monoclinic In2MnNa2O6 (C2/m) by r²SCAN+U -> electron band mass 7.20 m₀
Ca2WMoO6 (C2/m) by r²SCAN+U -> electron band mass 1.00 m₀
cubic AgSrBaSb (F-43m) by r²SCAN+rVV10 -> electron band mass 0.17 m₀
KBaNpO4 (I4mm) by r2SCAN -> electron band mass 3.60 m₀
monoclinic V4Zn4Cs2O15 (C2/c) by r2SCAN -> electron band mass 18.00 m₀
rhombohedral Cu3Fr3As2 (R-3m) by r²SCAN+rVV10 -> electron band mass 0.45 m₀
monoclinic TmHo2TbN4 (P2/m) by r2SCAN -> electron band mass 0.19 m₀
rhombohedral UAc2NaS6 (R3) by r²SCAN+rVV10 -> electron band mass 13.00 m₀
ilmenite-type ZnSiO3 (R-3) by r2SCAN -> electron band mass 0.37 m₀
trigonal CsNpP2O8 (P-3) by r2SCAN -> electron band mass 21.00 m₀
orthorhombic BaCuCO3F2 (Pbcm) by r2SCAN -> electron band mass 9.30 m₀
tetragonal Ga2SrTe4 (I422) by r²SCAN+rVV10 -> electron band mass 0.22 m₀
triclinic Na2Mg5P4O16 (P-1) by r2SCAN -> electron band mass 0.48 m₀
rhombohedral V4Mn3GdO12 (R-3) by r²SCAN+U -> electron band mass 2.40 m₀
Mn2GeSe4 olivine by r2SCAN -> electron band mass 0.79 m₀
monoclinic ScRb3O3 (C2/m) by r2SCAN -> electron band mass 0.51 m₀
elpasolite K2LiScF6 (Fm-3m) by r2SCAN -> electron band mass 15.00 m₀
monoclinic OsTl3Cl7 (Cm) by r²SCAN+rVV10 -> electron band mass 4.20 m₀
orthorhombic MgLiAsO4 (Cmcm) by r2SCAN -> electron band mass 0.48 m₀
C18H30N4O8S2 (P-1) by r²SCAN+rVV10 -> electron band mass 3.00 m₀
trigonal CoZn4O5 (P3m1) by r²SCAN+U -> electron band mass 0.25 m₀
monoclinic Ir3AcRa4O12 (C2/m) by r2SCAN -> electron band mass 2.70 m₀
monoclinic ZrBaSi2O7 (C2) by r2SCAN -> electron band mass 3.20 m₀
monoclinic CuLaBaTe3 (P21/m) by r²SCAN+rVV10 -> electron band mass 0.50 m₀
orthorhombic As2SO6 (P21212) by r²SCAN+rVV10 -> electron band mass 1.80 m₀
orthorhombic In2CaS4 (Imma) by r2SCAN -> electron band mass 0.16 m₀
monoclinic BiGdLi4O6 (C2) by r2SCAN -> electron band mass 0.61 m₀
tetragonal Ba8As5H (I-4) by r²SCAN+rVV10 -> electron band mass 1.70 m₀
trigonal Cr2MgS4 (P-3m1) by r²SCAN+rVV10 -> electron band mass 1.50 m₀
cubic PdCs2F6 (Fm-3m) by r2SCAN -> electron band mass 5.30 m₀
triclinic Ni2Li6O7 (P-1) by r²SCAN+U -> electron band mass 2.60 m₀
tetragonal VCs2Cl6 (I4/mmm) by r²SCAN+U+rVV10 -> electron band mass 3.20 m₀